compound  space group  theory  remark  result
ZrGa2Al  P4/mmm  PET-MAD-S 1.6 (machine-learned potential)  -  Hill shear modulus 37.71 GPa; Hill-averaged Young's modulus 97.38 GPa; C11 107.8 GPa; C12 61.54 GPa; C13 62.32 GPa; C33 111.5 GPa
ordered Hg0.5Zn0.5Se0.25Te0.75  P-4m2, No. 115  MACE-MPA-0 (machine-learned potential)  -  Hill shear modulus 16.54 GPa; Hill-averaged Young's modulus 43.79 GPa; C11 68.33 GPa; C12 21.20 GPa; C13 35.20 GPa; C33 53.61 GPa
Ti4Pt  R-3m, No. 166  PET-OMat-S (machine-learned potential)  -  Hill shear modulus 49.73 GPa; Hill-averaged Young's modulus 132.1 GPa; C11 191.8 GPa; C12 108.8 GPa; C13 78.59 GPa; C33 238.8 GPa
Ti3Mn3IrRh2Sn3  Imm2, No. 44  PET-OMat-S (machine-learned potential)  -  Hill shear modulus 93.47 GPa; Hill-averaged Young's modulus 240.1 GPa; highest zone-center phonon frequency of the computed cell 268.9 cm-1; alloy formation enthalpy from the F-43m parent compounds TiMnRhSn and TiMnIrSn -0.286 meV per atom; Poisson's ratio (Voigt–Reuss–Hill average) 0.284; longitudinal wave speed c_L in a polycrystal 5.632 km/s
ordered Ge0.3Si0.7  I-4m2, No. 119  MACE-MPA-0 (machine-learned potential)  -  Hill shear modulus 46.77 GPa; Hill-averaged Young's modulus 118.0 GPa; C11 154.9 GPa; C12 30.84 GPa; C13 61.61 GPa; C33 124.0 GPa
K3YLu2Te6  C2/m, No. 12  SevenNet-0 (machine-learned potential)  -  Hill shear modulus 12.67 GPa; Hill-averaged Young's modulus 32.38 GPa; highest zone-center phonon frequency of the computed cell 140.0 cm-1; alloy formation enthalpy from the R-3m parent compounds KLuTe2 and KYTe2 0.033 meV per atom; Poisson's ratio (Voigt–Reuss–Hill average) 0.278; longitudinal wave speed c_L in a polycrystal 2.825 km/s
K2LiInBr2Cl4  P1  GGA-PBEsol  -  Hill shear modulus 5.11 GPa; Hill-averaged Young's modulus 13.34 GPa; Poisson's ratio (Voigt–Reuss–Hill average) 0.305; longitudinal wave speed c_L in a polycrystal 2.656 km/s; S-wave velocity of the polycrystalline material 1.406 km/s
HfTa2W3C6  P4/mmm, No. 123  PET-MAD-S 1.6 (machine-learned potential)  -  Hill shear modulus 144.5 GPa; Hill-averaged Young's modulus 374.9 GPa; C11 485.9 GPa; C12 303.9 GPa; C13 132.5 GPa; C33 667.5 GPa
vacancy-ordered double perovskite Cs2GeCl6  -  GGA-PBEsol  -  Hill shear modulus 6.27 GPa; Hill-averaged Young's modulus 15.94 GPa; C11 18.02 GPa; C12 8.48 GPa; C44 7.52 GPa
SrMg5Sb4  P-3m1, No. 164  PET-OMAD-S (machine-learned potential)  -  Hill shear modulus 20.18 GPa; Hill-averaged Young's modulus 51.93 GPa; C11 69.13 GPa; C12 33.94 GPa; C13 22.64 GPa; C33 68.86 GPa
ordered NaBr0.75I0.25  I-42m, No. 121  PET-OMat-S (machine-learned potential)  -  Hill shear modulus 2.49 GPa; Hill-averaged Young's modulus 7.03 GPa; C11 15.35 GPa; C12 13.13 GPa; C13 11.64 GPa; C33 13.86 GPa
Ba2NCl  R-3m, No. 166  GGA-PBEsol  -  Hill shear modulus 20.27 GPa; Hill-averaged Young's modulus 53.04 GPa; C11 70.47 GPa; C12 31.09 GPa; C13 32.46 GPa
Sr4Ag  Pm-3m  GGA-PBEsol  -  Hill shear modulus 10.54 GPa; Hill-averaged Young's modulus 26.35 GPa; C11 37.72 GPa; C12 7.55 GPa; C44 8.26 GPa; directionally averaged bare plasma frequency 2.809 eV
ordered MgGeAs1.5P0.5  C2, No. 5  MACE-MPA-0 (machine-learned potential)  -  Hill shear modulus 20.76 GPa; Hill-averaged Young's modulus 55.76 GPa; highest zone-center phonon frequency of the computed cell 342.0 cm-1; alloy formation enthalpy from the I-42d parent compounds MgGeP2 and MgGeAs2 0.480 meV per atom; Poisson's ratio (Voigt–Reuss–Hill average) 0.343; longitudinal wave speed c_L in a polycrystal 4.796 km/s
ordered Si0.5Ge0.5  P-3m1, No. 164  GGA-PBEsol  -  Hill shear modulus 53.06 GPa; Hill-averaged Young's modulus 130.6 GPa; total energy per atom referenced to the zinc-blende (B3) structure 10.30 meV per atom; Poisson's ratio (Voigt–Reuss–Hill average) 0.231; empirically predicted hardness H_V 8.011 GPa; longitudinal wave speed c_L in a polycrystal 6.213 km/s
Mg2ZrO4  C2/m  MACE-MPA-0 (machine-learned potential)  -  Hill shear modulus 60.04 GPa; Hill-averaged Young's modulus 156.3 GPa; Poisson's ratio (Voigt–Reuss–Hill average) 0.302; longitudinal wave speed c_L in a polycrystal 7.675 km/s; S-wave velocity of the polycrystalline material 4.090 km/s; Debye temperature from elastic constants 571.7 K
Sr2Hf3O8  C2/m  SevenNet-l3i5 (machine-learned potential)  -  Hill shear modulus 47.29 GPa; Hill-averaged Young's modulus 124.1 GPa; highest zone-center phonon frequency of the computed cell 630.8 cm-1; Poisson's ratio (Voigt–Reuss–Hill average) 0.312; longitudinal wave speed c_L in a polycrystal 4.990 km/s; S-wave velocity of the polycrystalline material 2.606 km/s
Ca2ThTe3S  Amm2, No. 38  SevenNet-0 (machine-learned potential)  -  Hill shear modulus 14.80 GPa; Hill-averaged Young's modulus 37.39 GPa; highest zone-center phonon frequency of the computed cell 215.1 cm-1; alloy formation enthalpy from the Cmmm parent compounds Ca2ThTe4 and Ca2ThS4 3.790 meV per atom; Poisson's ratio (Voigt–Reuss–Hill average) 0.263; longitudinal wave speed c_L in a polycrystal 3.068 km/s
YLu3S8  P1, No. 1  PET-OMat-S (machine-learned potential)  -  Hill shear modulus 30.82 GPa; Hill-averaged Young's modulus 80.98 GPa; Poisson's ratio (Voigt–Reuss–Hill average) 0.314; longitudinal wave speed c_L in a polycrystal 4.560 km/s; S-wave velocity of the polycrystalline material 2.376 km/s; Debye temperature from elastic constants 282.2 K
LaPdGeC  P4/nmm  MACE-MPA-0 (machine-learned potential)  -  Hill shear modulus 42.55 GPa; Hill-averaged Young's modulus 109.2 GPa; C11 124.1 GPa; C12 58.02 GPa; C13 57.87 GPa; C33 169.8 GPa
CdIn2GeN4  I-42m  GGA-PBEsol  -  Hill shear modulus 60.82 GPa; Hill-averaged Young's modulus 160.2 GPa; C11 202.1 GPa; C12 119.8 GPa; C13 124.2 GPa; C33 175.6 GPa
Mo6AgNi  Pm-3  MACE-MPA-0 (machine-learned potential)  -  Hill shear modulus 81.25 GPa; Hill-averaged Young's modulus 222.3 GPa; C11 446.2 GPa; C12 199.0 GPa; C44 60.97 GPa; Poisson's ratio (Voigt–Reuss–Hill average) 0.368
ordered Rb0.8Na0.2H  R-3m, No. 166  GGA-PBEsol  -  Hill shear modulus 7.50 GPa; Hill-averaged Young's modulus 19.00 GPa; C11 20.45 GPa; C12 11.49 GPa; C13 7.75 GPa
ordered SnSe0.5S0.25Te0.25  Cmmm, No. 65  DFT-LDA  -  Hill shear modulus 33.11 GPa; Hill-averaged Young's modulus 83.37 GPa; Poisson's ratio (Voigt–Reuss–Hill average) 0.259; longitudinal wave speed c_L in a polycrystal 4.016 km/s; S-wave velocity of the polycrystalline material 2.291 km/s; Debye temperature from elastic constants 255.6 K
ordered In0.75Al0.25Sb0.5As0.5  C2, No. 5  GGA-PBEsol  -  Hill shear modulus 25.24 GPa; Hill-averaged Young's modulus 65.03 GPa; Poisson's ratio (Voigt–Reuss–Hill average) 0.288; empirically predicted hardness H_V 3.811 GPa; longitudinal wave speed c_L in a polycrystal 3.987 km/s; S-wave velocity of the polycrystalline material 2.174 km/s
BaSe3  Cmcm  GGA-PBEsol  -  Hill shear modulus 8.47 GPa; Hill-averaged Young's modulus 22.37 GPa; ΔE relative to P-421m 85.00 meV per atom; Poisson's ratio (Voigt–Reuss–Hill average) 0.320; longitudinal wave speed c_L in a polycrystal 2.572 km/s; S-wave velocity of the polycrystalline material 1.323 km/s
Zn2AsN3  Cmc21, No. 36  PET-OMAD-S (machine-learned potential)  -  Hill shear modulus 75.91 GPa; Hill-averaged Young's modulus 196.4 GPa; highest zone-center phonon frequency of the computed cell 781.1 cm-1; Poisson's ratio (Voigt–Reuss–Hill average) 0.294; longitudinal wave speed c_L in a polycrystal 6.627 km/s; S-wave velocity of the polycrystalline material 3.582 km/s
LaLu3N2Se2F2  Cm  PET-MAD-S 1.6 (machine-learned potential)  -  Hill shear modulus 34.98 GPa; Hill-averaged Young's modulus 90.22 GPa; highest zone-center phonon frequency of the computed cell 584.8 cm-1; alloy formation enthalpy from the C2/m parent compounds La2NSeF and Lu2NSeF 53.41 meV per atom; Poisson's ratio (Voigt–Reuss–Hill average) 0.289; longitudinal wave speed c_L in a polycrystal 3.892 km/s
CuAgHgSnS4  I-4, No. 82  GGA-PBEsol  -  Hill shear modulus 19.66 GPa; Hill-averaged Young's modulus 53.80 GPa; highest zone-center phonon frequency of the computed cell 328.9 cm-1; alloy formation enthalpy from the I-42m parent compounds Cu2HgSnS4 and Ag2HgSnS4 -2.935 meV per atom; Poisson's ratio (Voigt–Reuss–Hill average) 0.368; longitudinal wave speed c_L in a polycrystal 4.047 km/s
ordered In0.2Ga0.8P0.6As0.4  I-4m2, No. 119  PET-MAD-S 1.6 (machine-learned potential)  -  Hill shear modulus 42.21 GPa; Hill-averaged Young's modulus 105.4 GPa; C11 133.8 GPa; C12 24.39 GPa; C13 50.12 GPa; C33 111.6 GPa
BaNi2Pb2O7  I4/mmm  SevenNet-0 (machine-learned potential)  not the ground state  Hill shear modulus 51.62 GPa; Hill-averaged Young's modulus 136.5 GPa; C11 216.8 GPa; C12 80.79 GPa; C13 85.89 GPa; C33 209.4 GPa
V3NbRu2  P4/mmm, No. 123  PET-OMAD-S (machine-learned potential)  -  Hill shear modulus 72.79 GPa; Hill-averaged Young's modulus 196.4 GPa; C11 308.8 GPa; C12 180.3 GPa; C13 160.7 GPa; C33 333.0 GPa